PBEsol on HSE06 geometries gives the B<sub>Al</sub>–Ca<sub>Al</sub> complex in wurtzite AlN (charge +1, spin 1, about C1 symmetry, nucleus: Al with 4 N at 1.83 to 1.91 Å, 1.91 Å from the atom with the most spin) (remark: the isotropic part lacks core polarization) a ²⁷Al isotropic hyperfine coupling constant of -11.6 MHz and a ²⁷Al dipolar hyperfine coupling b (A<sub>∥</sub> = a<sub>iso</sub> + 2b) of 0.47 MHz. r2SCAN+rVV10 on r2SCAN geometries gives an extra Sb atom in amorphous Si3N4 (charge 0, mean over cells' lowest sites) (remark: not checked against measurements; a learned potential made the glass; charge or spin leaves the guest in some cells; the guest binds to a flaw of the glass in some cells) a solution energy referenced to the isolated Sb atom of 0.18 eV. B3LYP-D4/C-PCM gives the aqueous cleavage of the Ge-H bond of GeH(SiH3)2-H (a cluster model of SiGe) by acid hydrolysis with H3O⁺ (3 further explicit waters, etchant at 1 mol/L, direct path with no adduct) (remark: this method missed its lab check; ωB97M-V's barriers for Ge and SiGe are far above those from measured etch rates) a Gibbs free energy at 25 °C of the upper point relative to the lower point (points taken from the ωB97M-V barrier) of 145.8 kJ mol⁻¹. PBEsol on r2SCAN geometries predicts that V substituting for Ta in amorphous Ta<sub>40</sub>W<sub>35</sub>Si<sub>25</sub> (averaged over the different sites) (remark: not checked against measurements; a learned potential made the glass; only 2 sites gave a value; sites were chosen for an easy hop of the host's atom) has a dopant–vacancy pair binding energy, adjacent Ta vacancy, positive if attractive of -0.21 eV, a hopping barrier to a neighbouring vacant Ta site of 0.82 eV and a ΔQ relative to Ta self-diffusion (ΔE<sub>m</sub> − E<sub>b</sub>, vacancy mechanism, E<sub>b</sub> > 0 for attraction) of 0.16 eV. GGA-PBEsol gives the band of the bend of SiH bonded to B, two Si and Sn (2 modes per cell) at the reacting site after the step BH3(g) → BH2* + H* (at the two atoms of one dimer (bare Si and bare Sn)) on clean 2×1-reconstructed Si(001) surface (cell area 2.4 nm²) (remark: not checked against measurements; the product may have lower forms) a per-cell infrared absorption intensity for light polarized normal to the surface of 1.5 km/mol. RPBE//rev-vdW-DF2 gives the decomposition of surface-bound CH<sub>3</sub>CH(CH<sub>3</sub>)OH to surface-bound CH<sub>3</sub>CH(CH<sub>2</sub>)OH and H on Ru(0001) with 2.9 coadsorbed CH<sub>2</sub>CHCH<sub>2</sub> per nm² (surface cell area 1.02 nm²) (remark: any barrier to entering the layer is left out) an E<sub>TS</sub> − E(gas-phase reactant) of 1.73 eV. HSE06 ΔSCF on r2SCAN+rVV10 geometries gives a surface O atom (bonded to H and Zr, and to Hf of the adsorbate; 0.9 Å above the adsorbate-free surface's top heavy atom) beside intact adsorbed HfCp2Cl2 on hydroxylated monoclinic ZrO2(-111), with 4.5 bridging OH per nm² (coverage 0.75 per nm²) (remark: its lab check passed, but had no case like this; partly dissociated, with a bond stretched by over 18%; at best metastable, as a reacted form is lower; a bond of the surface opens) an O 1s core-level binding energy (CLBE, from the surface's pre-adsorption vacuum level, aligned to one measured peak) of 536.29 eV and a ΔBE(O 1s) vs. the substrate peak of 1.66 eV. harmonic transition-state theory on RPBE//rev-vdW-DF2 gives the surface step Si<sub>3</sub>H<sub>8</sub>* → SiH<sub>3</sub>SiH<sub>2</sub>SiH<sub>2</sub>* + H* on the Ni termination of δ-Ni<sub>2</sub>Si(100) (cell axes b < a < c) covered beforehand with 2.9 CH<sub>2</sub>CHCH<sub>2</sub> per nm² (surface cell area 1.05 nm²) (remark: the layer rearranges into a higher form than its reference, and a lower one may exist) a log10(s<sub>r</sub>) at 300 °C, with s<sub>r</sub> the reactive sticking coefficient without blocking by the layer of -7.4. ωB97X-D3(BJ) gives the reaction of Ta(CH<sub>3</sub>)<sub>3</sub>Cl<sub>2</sub> with HBr to form Ta(CH<sub>3</sub>)<sub>3</sub>BrCl and HCl in the gas phase a first reactant's reacting Ta–Cl bond length of 2.33 angstrom, a Ta-Cl Mayer BO (reacting bond, reactant 1) of 1.11, a Ta partial charge in the first reactant (Hirshfeld scheme) of 0.68 e, a length of the hydrogen–bromine bond that reacts in the second reactant of 1.42 angstrom and a Mayer bond order in reactant 2 of the H–Br bond involved in the reaction of 0.99. optB88-vdW//rev-vdW-DF2 predicts that the reaction Ir(EtCp)(CO)2* → Ir(CO)2* + (EtCp)* on Ir(111) precovered with 7.4 O per nm² (surface cell area 1.61 nm²) (remark: the same calculation in rev-vdW-DF2 missed its lab check on clean surfaces' barriers) has an activation energy (E<sub>a</sub>) relative to the adsorbed reactant state of 0.38 eV, an E<sub>TS</sub> − E(gas-phase reactant) of -1.53 eV and a coverage-induced shift of the transition-state energy from its clean-surface value, both relative to the gas phase of 1.61 eV. transition-state theory on CCSD(T)//PBE0-D3(BJ) gives the gas-phase reaction InMe2(NiPr2) → InHMe2 + iPrN=CMe2 (remark: not checked against measurements) a log10[k∞(200 °C)/s⁻¹] of -0.6 and a log10[k∞(300 °C)/s⁻¹] of 1.9. HSE06 on r2SCAN geometries predicts that Zn2SnO4 (P4122) with H on 6.25% of the O sites (3.1×10²¹ cm⁻³) (periodic array of neutral dopants, site beside 3 Zn and 1 Sn, at the undoped r2SCAN lattice, site symmetry 1, no spin-orbit coupling) (remark: not checked against measurements; its carriers are neither clearly free nor bound) has a dopant-induced energy shift of the lowest-lying state split from the valence-band edge of -0.103 eV, a Bloch spectral weight of the lowest level of the split VBM of 24 %, an energy shift upon doping of the second-lowest component of the split valence band maximum of 0.029 eV and a spectral weight w of the second-lowest-lying state split from the VB edge of 49 %. PBEsol ΔSCF on r2SCAN+rVV10 geometries gives a surface Hf atom (bonded to 6 O, and to O of the adsorbate; 1.3 Å below the adsorbate-free surface's top heavy atom) beside intact adsorbed AlMe2(OiPr) on bare (-111) surface of monoclinic HfO<sub>2</sub> (θ = 0.76 nm⁻²) (remark: its lab check passed, but had no case like this; less sure for a transition metal in a compound) a ΔBE(Hf 4f7/2) vs. the substrate peak of 0.04 eV. CCSD(T)//ωB97X-D3(BJ) predicts that gaseous AuMe3(PMe3) (name: trimethyl(trimethylphosphine)gold) (remark: not checked against measurements) has a vertical ionisation energy (VIE) of 8.00 eV and an AIE of 7.53 eV. transition-state theory on PBEsol with r2SCAN+rVV10's prefactor gives a single Pd adatom at a close-packed step of Cu(100) (remark: the same calculation in r2SCAN+rVV10 missed its lab check on barriers; the prefactor is assumed, and may be tenfold off) an exchange rate per path for step descent at 25 °C of 20 s⁻¹, an exchange rate per path for step descent at 100 °C of 3500 s⁻¹, an exchange rate per path for step descent at 250 °C of 1.3e+06 s⁻¹ and an exchange rate per path for step descent at 400 °C of 3.4e+07 s⁻¹. DFT-LDA predicts that layered hexagonal (held flat) AlN with Li on 12.5% of the cation sites and Si on 25% of the cation sites (stress-free, one quasi-random Al30Si12Li6N48 cell) (remark: the same calculation in HSE06 missed its lab check) has a calculated band-gap energy (counting any defect levels) of 2.28 eV. PBEsol on r2SCAN geometries predicts that the point defect Fe<sub>Ti</sub> in hexagonal Ti<sub>2</sub>AlN (P6<sub>3</sub>/mmc) (remark: not checked against measurements) has a dissolution energy of Fe with elemental bulk Fe and Ti as reference states of 2.44 eV. ωB97M-V without VV10//ωB97X-D3(BJ) predicts that gaseous NbF5(NMe3) (name: pentafluoro(trimethylamine)niobium) (remark: not checked against measurements) has a static electronic polarizability (α<sub>xx</sub> + α<sub>yy</sub> + α<sub>zz</sub>)/3 of 13.1 Å³. r²SCAN predicts that Si at the Σ5 (001) twist boundary in face-centred cubic Al (substitutional at the most compressed Al site, one solute per 0.80 nm²) (remark: this method missed its lab check) has a segregation energy relative to a substitutional site in bulk Al (negative = favorable segregation) of -0.03 eV. r²SCAN predicts that the point defect Rh<sub>Nb</sub> in hexagonal NbB<sub>2</sub> (P6/mmm) has a Bader charge on Rh of -0.10 e, a magnetic moment on the Rh atom of 0 μ_B, a defect relaxation volume of 1.4 Å³ and a shortest Rh-B interatomic distance of 2.17 angstrom. TASK on r2SCAN+rVV10 geometries gives 2H-MoS<sub>2</sub> (P63/mmc) with a substitutional Ru_Mo density of 7.7×10²⁰ cm⁻³ (4.17% of the Mo sublattice) (bulk, neutral dopants in a periodic supercell, pristine r2SCAN+rVV10 lattice constants, C2v site symmetry, SOC neglected) (remark: not checked against measurements; another form is close in energy, and other methods may prefer it; the valence band edge is ill-defined) a calculated first moment of the lowest in-gap impurity band above the VBM of 0.30 eV, a calculated impurity band bottom of the lowest in-gap band, above the VBM of 0.20 eV, a calculated top of the lowest impurity band in the gap above the valence band edge of 0.36 eV, an occupation of the lowest impurity band in the band gap of 100 %, a Ru character of the lowest in-gap impurity band of 23 % and a ruthenium-neighbour weight of the lowest impurity band in the gap of 12 %. HSE predicts that the C interstitial near the SiO<sub>2</sub>/4H-SiC(1-100) interface (5.1 Å from interface 2 in the amorphous SiO<sub>2</sub> layer, with 1 O and 1 Si nearest neighbors at charge +2 versus 1 O and 2 Si at charge -2) (remark: one site in one model) has a total spin magnetisation in charge state +1 of 1 μ_B, a d(C–O), shortest bond of the C atom, q = +1 of 1.209 angstrom, an IAO charge of the C atom, charge state +1 of 0.13 e and a maximum on-site spin moment from Hirshfeld partitioning, on C, charge state +1 of 0.63 μ_B. GGA-PBEsol gives (W, N) co-doped anatase TiO<sub>2</sub> (1 W_Ti + 2 N_O in 16 f.u.) (unstressed, most stable arrangement identified, Pm space group) (remark: not checked against measurements) a lowest zone-centre optical mode frequency (48-atom cell, LO–TO splitting neglected) of 64 1/cm and a highest Γ-point optical phonon frequency (48-atom cell, without LO-TO splitting) of 1039 1/cm. transition-state theory on HSE06-D3(BJ)//r2SCAN+rVV10 predicts that the reaction Al-O-H* + GaMe3 → Al-O-GaMe2* + CH4 (next cycle's ligand exchange; following O-H* + AlMe3 → O-AlMe2* + CH4 and then O-AlMe2* + H2O → O-AlMe(OH)* + CH4 and then O-AlMe(OH)* + H2O → O-Al(OH)2* + CH4; the grafted Al is bonded to one O and one OH of the surface) on α-cristobalite SiO<sub>2</sub>(101) surface with 4.9 single silanol groups/nm² (1.63 nm² supercell) (remark: r2SCAN+rVV10 missed its lab check on barriers; the reference surface relaxed to a lower form; the starting fragment isn't quite the equation's) has a log10 of the gas-surface reaction rate per available site (s⁻¹) at a reactant partial pressure of 1 Torr and 400 °C of 4.2, a log10 of the first-order rate constant in s⁻¹ for barrier crossing from the adsorbed state at 100 °C of 7.0, a log10 of the first-order rate constant in s⁻¹ for barrier crossing from the adsorbed state at 200 °C of 8.4, a log10 of the first-order rate constant in s⁻¹ for barrier crossing from the adsorbed state at 300 °C of 9.3 and a log10 of the first-order rate constant in s⁻¹ for barrier crossing from the adsorbed state at 400 °C of 10.0. GGA-PBEsol gives interstitial Ta diffusion in cubic BAs (F-43m) (path: the lowest for long-range travel, charge 0) (remark: not checked against measurements) an activation barrier for hopping of 3.15 eV. r2SCAN on HSE06 geometries predicts that the C<sub>O</sub>–Si<sub>Hf</sub> complex in ordered Hf<sub>0.5</sub>Zr<sub>0.5</sub>O<sub>2</sub> (Pc) (polar orthorhombic phase, Hf and Zr in alternate (001) planes, charge +1, spin 1/2, on the O site with 2 Hf and 1 Zr at a mean 2.11 Å, about C1 symmetry, nucleus: Zr with 7 O at 2.02 to 2.87 Å and 1 C at 2.45 Å, 2.45 Å from the atom with the most spin) (remark: the isotropic part lacks core polarization; in a test radical the isotropic part was over 25% off the all-electron value) has an axial hyperfine parameter b of ⁹¹Zr (defined by A∥ = a + 2b) of 0.75 MHz. rev-vdW-DF2//r2SCAN+rVV10 predicts that the reaction Ti(NH3)* + 4 F* → Ti vacancy + TiF4(NH3)(g) at a top Ti atom (originally bonded to 4 O and 2 F) on fluorinated anatase TiO2(101), with 10.3 F per nm² (1.16 nm² cell) (remark: not checked against measurements) has a desorption energy of the volatile etch product of 2.77 eV. harmonic transition-state theory on rev-vdW-DF2 gives the reaction H2* → 2 H* on Si-terminated tetragonal WSi2(112) precovered with 14.5 Si per nm² (surface cell area 1.24 nm²) (remark: this method missed its lab check on clean surfaces' barriers; the surface itself rearranges; the layer rearranges into a lower form than its reference; the search may have missed a lower arrangement of the layer) a log₁₀ of the surface reaction probability per collision from the gas phase at 300 °C of -4.2. ωB97M-V//ωB97X-D3(BJ) gives the gas-phase dissociative ionization e⁻ + Hf(OMe)4(SMe2) → Hf(OMe)4⁺ + Me2S + 2 e⁻ (remark: not checked against measurements) a 0 K thermochemical threshold energy of 9.54 eV. optB88-vdW//rev-vdW-DF2 predicts that CO adsorbed on Al/Co-terminated CoAl(110) precovered with 6.6 Al(CH3) per nm² (0.91 nm² cell) (remark: the same calculation in rev-vdW-DF2 missed its lab check on clean surfaces) has a binding energy to the surface (negative if bound) of -1.66 eV and a shift in adsorption energy vs. the clean surface (positive if weaker) of 0.57 eV. r2SCAN-D4/SMD//B3LYP-D4 predicts that the aqueous cleavage of the Sc-O bond of ScF2(H2O)-OSc(OH)2(H2O) (a cluster model of Sc2O3) by OH⁻ (3 further explicit waters, etchant at 1 mol/L, hydrolysis) (remark: this method missed its lab check; the change with temperature is unreliable; the metal has fewer neighbors than in many solids, so may react far more easily than its film; the metal may hold too few waters; ωB97M-V's barriers on metals are below measured ones; forms with a further bridge, which can be much lower, were left out) has a log₁₀(k<sub>TST</sub>/s⁻¹) per bond (80 °C, [etchant] = 1 M) of 7.8. HISS + one-dimensional multiphonon theory with HSE06 coupling predicts that the point defect Cu<sub>Si</sub> in zinc-blende Si<sub>0.5</sub>Ge<sub>0.5</sub> (ordered alloy, total magnetic moment 0 μB for q = -1 and 1 μB for q = -2) (remark: the spin is unsure; other routes probably dominate; such values missed their lab check badly, and real capture can be far faster) has an electron capture cross-section σ<sub>n</sub> at 300 K via direct multiphonon emission, defect charge q = -1 before capture of 2.6e-23 cm².